Task: estimate the r2SCAN meta-GGA result for a Zn atom (bonded to 4 O; 3.71 Å from the defect) at an O vacancy (charge 0; the missing O was bonded to 2 In and 1 Zn; nearest metals Zn at 1.7 Å, In at 1.8 Å, In at 2.3 Å, Ga at 3.2 Å and Ga at 3.2 Å) in non-crystalline InGaZnO4 formed by cooling at 270 kelvin per picosecond (remark: such values missed their lab check; a learned potential made the glass).
Answer: quadrupole coupling C_Q of ⁶⁷Zn 24.3 MHz and field-gradient asymmetry η 0.42